First-principles data

[transition-state theory on r²SCAN+rVV10] amorphous SiO2 with 4.1 OH/nm², reaction [C2H3O2]* + Hf(OiPr)4 → OiPr* + [C2H3O2]Hf(OiPr)3 (Hf(OiPr)4 = tetraisopropoxohafnium) at a full inhibitor layer of acetic acid (bound by AcOH + OH* → C2H3O2* + H2O; 3.4 per nm²), less one molecule per cell,, 1.45 nm² supercell, gas pressure 10 Pa (remark: not checked against measurements; an unconfirmed saddle; one patch of a glass that a learned potential made; the slab has a lower form; with estimated vibrations): log10 of the net rate per site in s⁻¹, ignoring competing reactions (150 °C) = 1.4, log10 of the net rate per site in s⁻¹, ignoring competing reactions (250 °C) = 2.3, log10 of the net rate per site in s⁻¹, ignoring competing reactions (350 °C) = 1.1
[PBEsol on HSE06 geometries] monoclinic IGZO (InGaZnO4) [P2/m, no. 10], vacant In site, Ga and Zn ordered in rows, charge -2, spin 1/2, on the In site with 6 O at a mean 2.19 Å, about Cs symmetry, nucleus: In with 6 O at 2.09 to 2.26 Å, 2.23 Å from the atom with the most spin, mean of 2 alike: quadrupole coupling eQVzz/h of ¹¹⁵In = 136 MHz, net spin on the atom (in its Voronoi cell) = -0.004 electrons